Simulation summary

Si substituting for Al at the coincidence interface of Al3Sc(111) with Si-terminated 3C-SiC(111), solute replacing the most open Al atom, one per 1.16 nm², 4:13 surface-cell coincidence, 13.9° rotation, strain on SiC 4.1% and 4.1%
functional: DFT-r2SCAN
remark: not checked against measurements; an idealized interface, with no sites tried inside the SiC
impurity segregation energy with respect to a substitutional lattice site in bulk Al<sub>3</sub>Sc (negative if bound): -0.06 eV

Ni on the Al sublattice at the Σ5 (310)[001] symmetric tilt GB of Cu3Au-type Al<sub>3</sub>Sc, segregation site: most open Al, boundary area per solute atom = 1.06 nm²
functional: DFT-r2SCAN
remark: not checked against measurements
impurity segregation energy with respect to a substitutional lattice site in bulk Al<sub>3</sub>Sc (negative if bound): -0.18 eV

Mn on the Al site at the coincidence interface between Al<sub>3</sub>Sc(111) and Ti-terminated TiN(111), solute occupying an Al site 3.6 Å from the interface plane, one per 0.87 nm², surface cells matched 1:4, rotated by 0°, TiN strained -3.4% and -3.4%
functional: DFT-r2SCAN
remark: not checked against measurements; an idealized interface, with no sites tried inside the TiN
impurity segregation energy with respect to a substitutional lattice site in bulk Al<sub>3</sub>Sc (negative if bound): 0.10 eV

Co incorporated on an interfacial Al lattice site in a commensurate Al<sub>3</sub>Sc(111)/Ti(0001) heterostructure, one solute per 0.87 nm² of interface, lattice-matched at 1:4 surface cells with a 0° twist, mismatch strain of -1.6% and -1.6% taken up by Ti
functional: DFT-r2SCAN
remark: not checked against measurements; an idealized interface, with no sites tried inside the Ti
ΔE<sub>seg</sub> for the lowest-energy segregation site, bulk Al<sub>3</sub>Sc substitutional reference (negative = attractive): 0.15 eV

substitutional P (for Al) at the Al<sub>3</sub>Sc/wurtzite-AlN (111)/(000-1) coincidence interface, AlN N-terminated, A = 1.16 nm² per solute, coincidence lattice of 4:13 surface meshes, azimuthal rotation 13.9°, AlN strained by 3.2% and 3.2%
functional: RPBE
remark: not checked against measurements; an idealized interface, with no sites tried inside the AlN
ΔE<sub>seg</sub> for the lowest-energy segregation site, bulk Al<sub>3</sub>Sc substitutional reference (negative = attractive): -0.90 eV

Ti substituting for Al at the coincidence interface of Al3Sc(111) with Ru(0001), substituting on the most compressed Al site, one solute atom per 0.87 nm², matched at 3:13 surface cells, rotated by 16.1°, Ru strained by 2.7% and 2.7%
functional: DFT-r2SCAN
remark: not checked against measurements; an idealized interface, with no sites tried inside the Ru
impurity segregation energy with respect to a substitutional lattice site in bulk Al<sub>3</sub>Sc (negative if bound): -0.34 eV

substitutional Cu on Al sites at the Al<sub>3</sub>Sc(111)/TaN(0001) interface (WC-type TaN, N-terminated), A = 0.87 nm² per solute, coincidence lattice of 1:4 surface meshes, azimuthal rotation 0°, TaN strained by -1.6% and -1.6%
functional: RPBE
remark: not checked against measurements; an idealized interface, with no sites tried inside the TaN
ΔE<sub>seg</sub> for the lowest-energy segregation site, bulk Al<sub>3</sub>Sc substitutional reference (negative = attractive): 0.10 eV